monoclinic HfO2(001) on amorphous SiO2, Hf atom (bonded to 2 H at 2.02 Å and 6 O at 2.10 to 2.40 Å; bonded to the added H; 1.4 Å into the monoclinic HfO2 from the interface) at an O vacancy with added 2 H (charge 0; 1.2 Å into the monoclinic HfO2 from the interface) in a stack / r2SCAN ΔSCF on HSE06 geometries (remark: atoms' shifts narrowly missed their lab check; one small model of the interface; the frozen core made Hf's shifts 21% too large in test molecules) / core-level Hf 4f binding-energy shift (relative to the mean line inside the monoclinic HfO2 without the defect) 0.54 eV
bilayer of a-HfO2 on top of a-InGaZnO4, Hf atom (bonded to 7 O at 2.08 to 2.33 Å; 5.7 Å into the amorphous HfO2 from the interface) in a stack / PBEsol ΔSCF on HSE06 geometries (remark: atoms' shifts narrowly missed their lab check; one small model of the interface; the frozen core made Hf's shifts 21% too large in test molecules) / core-level Hf 4f binding-energy shift (relative to the mean line inside the amorphous HfO2) 0.18 eV / initial-state part of the Hf 4f shift (relative to the mean line inside the amorphous HfO2) 0.20 eV / final-state (screening) part of the Hf 4f shift (relative to the mean line inside the amorphous HfO2) -0.02 eV
monoclinic hafnia (P21/c), boron interstitial (B_i), charge -1, atom: Hf with 7 O at 2.12 to 2.27 Å and 1 B at 2.31 Å, 2.3 Å from the defect / PBEsol ΔSCF on r2SCAN geometries (remark: such values missed their lab check, which had only other elements; the frozen core may make Hf's shifts 10 to 20% too large; less sure, as charge may have moved towards the hole) / core-level Hf 4f binding-energy shift (relative to the perfect crystal) -1.04 eV
IGZO (P2/m), complex of a hafnium atom occupying an indium lattice site and a missing zinc atom (HfIn–VZn), Ga and Zn ordered in rows, charge -1, on the In site with 6 O at 2.17 to 2.23 Å, atom: Hf with 7 O at 1.99 to 2.43 Å, part of the defect / HSE06 ΔSCF on r2SCAN geometries (remark: such values missed their lab check, which had only other elements; the frozen core may make Hf's shifts 10 to 20% too large) / core-level Hf 4f binding-energy shift (relative to Hf on Ga's site at charge +1) -0.63 eV
HZO (Pc), complex of a carbon atom occupying an oxygen lattice site and a carbon atom occupying an oxygen lattice site (CO–CO), polar orthorhombic phase, Hf and Zr in alternate (001) planes, charge -2, on the O site with 2 Hf at 2.12 to 2.24 Å and 2 Zr at 2.15 to 2.26 Å and the O site with 2 Zr at 2.03 to 2.16 Å and 1 Hf at 2.13 Å, atom: Hf with 5 O at 2.04 to 2.20 Å and 2 C at 2.15 to 2.24 Å, 2.1 Å from the defect / HSE06 ΔSCF on r2SCAN geometries (remark: such values missed their lab check, which had only other elements; the frozen core may make Hf's shifts 10 to 20% too large) / core-level Hf 4f binding-energy shift (relative to the perfect crystal) -1.62 eV
bilayer of a-HfO2 on top of a-In3GaZn2O8, Hf atom (bonded to 5 O at 1.90 to 2.10 Å; 4.5 Å from the defect's centre; 1.6 Å into the amorphous HfO2 from the interface) at an O vacancy with added H (charge +3; 0.3 Å into the amorphous HfO2 from the interface) in a stack / r2SCAN ΔSCF on HSE06 geometries (remark: atoms' shifts narrowly missed their lab check; one small model of the interface; includes a wider rearrangement of the stack; atoms move off their sites; the passivant doesn't stay bonded at the defect; the frozen core made Hf's shifts 21% too large in test molecules) / core-level Hf 4f binding-energy shift (relative to the mean line inside the amorphous HfO2 without the defect) 0.43 eV
monolayer WSe2 capped with amorphous HfO2, Hf atom (bonded to 5 O at 2.00 to 2.08 Å and 1 Se at 3.15 Å; 1.6 Å into the amorphous HfO2 from the interface) in a stack / PBEsol ΔSCF on HSE06+D3(BJ) geometries (remark: atoms' shifts narrowly missed their lab check; one small model of the interface; the frozen core made Hf's shifts 21% too large in test molecules) / core-level Hf 4f binding-energy shift (relative to the mean line inside the amorphous HfO2) -0.17 eV / initial-state part of the Hf 4f shift (relative to the mean line inside the amorphous HfO2) -0.08 eV / final-state (screening) part of the Hf 4f shift (relative to the mean line inside the amorphous HfO2) -0.09 eV
amorphous HfO2 on amorphous Al2O3, Hf atom (bonded to 6 O at 1.93 to 2.23 Å; 5.9 Å into the amorphous HfO2 from the interface) in a stack / r2SCAN ΔSCF on HSE06 geometries (remark: atoms' shifts narrowly missed their lab check; one small model of the interface; the frozen core made Hf's shifts 21% too large in test molecules) / core-level Hf 4f binding-energy shift (relative to the mean line inside the amorphous HfO2) -0.31 eV